Computed values

MgZn₂Se₃ (space group Cc, No. 9), Zn_{Se}, site at 0.37 0.24 0.63, multiplicity 4, Wyckoff letter a by r²SCAN with HSE06 band edges (remark: further charges may be stable) => unpaired electron count at charge +2 0.00, unpaired electron count at charge +1 1, unpaired electron count at charge 0 0.00, unpaired electron count at charge -1 1
SrZrO₃ (space group Pnma, No. 62), F_{O}, Wyckoff 4c, x = 0.48, y = 0.25, z = 0.57 by r²SCAN with HSE06 band edges (remark: further charges may be stable) => unpaired electron count at charge +1 0.00, unpaired electron count at charge 0 1